formula; space group; case; method; remark; electron affinity χ [eV]; experiment
B24 C1 Mg2(001) surface; P-4n2, tetragonal; terminated by 2 B, with 10 B beneath, from the bulk band edges; r2SCAN meta-GGA; -; 3.19; -
Ba1 Bi1 La1 O6 Sr1(001) surface; P-1, triclinic; O-terminated, with BaSr, O and 2 O beneath, from the bulk band edges; r2SCAN meta-GGA; -; 1.84; -
potassium lutetium sulfide(0001) surface; R-3m, rhombohedral; terminated by half a plane of K, with S beneath, from the bulk band edges; HSE06 hybrid DFT; The ionisation energy lies outside the usual range, so it may be wrong; -1.14; -
Ba1 Ge1 S4 Si1(110) surface; P21/m, monoclinic; S-terminated, with S and BaGe beneath, from the bulk band edges; r2SCAN+rVV10; -; 3.19; -
Na2PdCl4; P4/ncc; (001) surface, ending in PdCl4 over 4 Na, from the bulk band edges; HSE06 hybrid DFT; -; 4.98; -
Ag1 Ca5 O6(131) surface; C2/m, monoclinic; Ag1 Ca5 O6-terminated, with Ag1 Ca5 O6 beneath, from the bulk band edges; r2SCAN meta-GGA; -; 3.34; -
Pb1 S3 Sn1(001) surface; Pnma, orthorhombic; S-terminated, with Pb beneath, from the bulk band edges; r2SCAN+rVV10; -; 4.42; -
Al2 C1 S1(110) surface; I-42d, tetragonal; Al-terminated, with CS beneath, from the bulk band edges; r2SCAN meta-GGA; -; 3.88; -
Al2 C3 N6(10-11) surface; R-3c, rhombohedral; N-terminated, with CN beneath, from the bulk band edges; r2SCAN meta-GGA; -; 4.34; -
GaAlN2; Pmc21; (010) surface, ending in GaN over AlN, from the bulk band edges; r2SCAN meta-GGA; -; 2.66; -
As1 K3 S11 Ta2(010) surface; Cc, monoclinic; terminated by half a plane of K, with S, half a plane of K and S beneath, from the bulk band edges; HSE06 hybrid DFT; -; 2.16; -
orthorhombic gallium iron oxide(010) surface; -; O-terminated, with half a plane of O and Fe beneath, from the bulk band edges; HSE06 hybrid DFT; -; 4.51; -
Bi1 O6 Sr1 Ta1(0001) surface; P-31c, trigonal; terminated by half a plane of Sr, with 3 O beneath, from the bulk band edges; HSE06 hybrid DFT; -; 3.31; -
sodium indate(10-11) surface; R-3m, rhombohedral; terminated by half a plane of Na, with O beneath, from the bulk band edges; HSE06 hybrid DFT; -; 2.29; -
Ruddlesden-Popper SrLa2Al2O7(101) surface; -; O-terminated, with La beneath, from the bulk band edges; HSE06 hybrid DFT; -; 0.45; -
Ag1 C3 N3 Rb2 S3(010) surface; P21/c, monoclinic; Rb-terminated, with N beneath, from the bulk band edges; r2SCAN meta-GGA; -; 1.21; -
stannite AZTS(001) surface; -; terminated by half a plane of Ag, with 2 S beneath, from the bulk band edges; r2SCAN meta-GGA; -; 4.49; -
Cu4TiSe4; I-42m; (112) surface, ending in Ti over 4 Se, from the bulk band edges; HSE06 hybrid DFT; -; 2.45; -
gamma-cobalt(II) metavanadate(010) surface; P-1, triclinic; terminated by 3 O, with V beneath, from the bulk band edges; r2SCAN+U; -; 5.59; -
C7H14AgF3O3S4Si(001) surface; P21, monoclinic; H-terminated, with half a plane of H, H, C and 2 H beneath, from the bulk band edges; HSE06 hybrid DFT; -; 0.70; -
F3 N1 Sr3(100) surface; Pm-3m, cubic; Sr2NF-terminated, with SrF2 beneath, from the bulk band edges; r2SCAN meta-GGA; -; 0.74; -
chalcopyrite zinc germanium diarsenide(101) surface; -; terminated by half a plane of As, with Zn, As and Ge beneath, from the bulk band edges; HSE06 hybrid DFT; -; 3.79; ZnGeAs2 (chalcopyrite, I-42d): electron affinity 4.2 eV
BaCaSi; Pnma; (100) surface, ending in Ba over Ca, from the bulk band edges; HSE06 hybrid DFT; -; 1.45; -
ZrOS; P213; (111) surface, ending in 3 O over Zr, from the bulk band edges; HSE06 hybrid DFT; -; 3.23; -
nickel(II) selenite(110) surface; Pnma, orthorhombic; terminated by half a plane of Se2O2, with O beneath, from the bulk band edges; r2SCAN+U; -; 3.49; -
P1 Rh1 S1(010) surface; Pca21, orthorhombic; S-terminated, with Rh beneath, from the bulk band edges; r2SCAN meta-GGA; -; 4.18; -
Hg4 Mg1 S5(11-20) surface; P3m1, trigonal; Hg4 Mg1 S5-terminated, with Hg4 Mg1 S5 beneath, from the bulk band edges; r2SCAN+rVV10; -; 5.23; -
Sr4Hf3SnO12; P-1; (001) surface, ending in Sr2O2 over 2 O and 2 Hf, from the bulk band edges; HSE06 hybrid DFT; -; -0.84; -
Ni1 Si64(110) surface; P-43m, cubic; terminated by 16 Si, with 16 Si and 16 Si beneath, from the bulk band edges; HSE06 hybrid DFT; -; 4.55; -
Bi2 Mg1 Ni2 Zr1(001) surface; I-42d, tetragonal; MgZrBi2-terminated, with 2 Ni beneath, from the bulk band edges; HSE06 hybrid DFT; -; 3.37; -
BZO(110) surface; I4/mcm, tetragonal; ZrO2-terminated, with BaO beneath, from the bulk band edges; r2SCAN meta-GGA; -; 1.96; -
C26H22Bi2Br6S4; P-1; (010) surface, ending in Br (out of C2Br) over 2 Br, H, H, C, Bi, Bi, H, H and CHS, from the bulk band edges; r2SCAN+rVV10; -; 3.57; -